Computed values

LDA run on Ba₂TiSnO₆ [Fm3̄m], Va_Sn⁰ center, 40-atom supercell finished: average nearest-neighbor outward relaxation at the defect site = 0.095 angstrom, maximum change in position of a host atom = 0.126 angstrom
HSEsol run on (112̄0)-oriented HgZnTe₂ surface [P3m1], 9.0 Å thin film finished: calculated Eg (direct) = 1.828 eV
PBEsol run on Cs₃SnPb₂I₉ [P3̄m1] finished: cell volume per atom = 48 Å³/atom
PW91 run on SnSi₇ [P4̄3m], Bi_Si center (next to 4 Si), site fraction 1/28 (remark: doubtful: it includes the strain energy of another functional's geometry) finished: substitutional energy = 1.4 eV
PBE run on (010)-oriented TaIrSi surface [Pnma], 5.7 Å thin film finished: mean distance to the closest neighbouring atom = 2.453 angstrom, geometric slab thickness excluding atomic radii = 4.151 angstrom, closest atom–atom distance = 2.294 angstrom
vdW-DF-cx run on (110)-oriented Li₄SrN₂ surface [I4₁/amd], 5.4 Å thin film (remark: doubtful: it includes the strain energy of another functional's geometry) finished: specific surface energy = 1.2 J/m²
PBE run on chalcopyrite MgSiN2 [I-42d], (110) surface, 9.8 Å film finished: specific surface energy = 2.0 J/m²
PBE run on MoP [P-6m2], (11-20) surface, 6.5 Å film finished: mean distance to the closest neighbouring atom = 2.412 angstrom, geometric slab thickness excluding atomic radii = 5.123 angstrom, closest atom–atom distance = 2.377 angstrom
PBE+D3(BJ) run on Ta3NbS7Se [P3m1], Sb substituting for Se, 1 in 4 finished: substitutional energy = 1.4 eV
PBEsol run on WMo₃N₄ [P6̄m2] finished: unit cell dimension a = 2.834 angstrom, c-axis lattice parameter = 11.33 angstrom
r2SCAN run on (0001)-oriented Fe₃Ni₂ surface [R3̄m], 12.1 Å thin film finished: work function = 3.6 eV
SevenNet-l3i5 (machine-learned potential) run on La₃Al₁₁ [C2/m], Va_La⁰ center (site 2 of 2), supercell size: 28 atoms, chemical potential limit: La-rich finished: formation energy E_f = 3.1 eV